| crystal | system | theory | remark | result |
|---|---|---|---|---|
| three-layer WS2/MoS2/WS2 van der Waals heterostructure with the bottom-to-top stacking sequence AbA CaC AbA | stacking listed bottom to top, anions in uppercase, layers strained to a common in-plane lattice constant | DFT (LDA) | not checked against measurements | valence band maximum relative to the vacuum above -5.457 eV; conduction band minimum relative to the vacuum above -4.440 eV |
| 6-layer MoS2 slab with the stacking sequence AbA BcB AbA BcB AbA BcB | stacking written from the bottom layer up, anion sites capitalized | rev-vdW-DF2 with spin-orbit coupling | not checked against measurements | valence band maximum relative to the vacuum above (at Γ) -5.537 eV; share of the valence band maximum on layer 1 from the bottom 4 %; share of the valence band maximum on layer 2 from the bottom 18 %; share of the valence band maximum on layer 3 from the bottom 28 %; share of the valence band maximum on layer 4 from the bottom 31 %; share of the valence band maximum on layer 5 from the bottom 16 % |
| 5-layer stack of WS2 in AbA BcB CbC BcB AbA stacking | stacking written from the bottom layer up, anion sites capitalized | rev-vdW-DF2 with spin-orbit coupling | not checked against measurements | valence band maximum relative to the vacuum above (at Γ) -5.308 eV; share of the valence band maximum on layer 1 from the bottom 5 %; share of the valence band maximum on layer 2 from the bottom 26 %; share of the valence band maximum on layer 3 from the bottom 38 %; share of the valence band maximum on layer 4 from the bottom 26 %; share of the valence band maximum on layer 5 from the bottom 5 % |
| monolayer H-WSTe (Te-W-S from bottom to top) on monolayer MoSe2 with AbA BaB stacking | stacking listed bottom to top, anions in uppercase, layers strained to a common in-plane lattice constant | rev-vdW-DF2 | not checked against measurements | valence band maximum relative to the vacuum above -6.002 eV; conduction band minimum relative to the vacuum above -5.359 eV |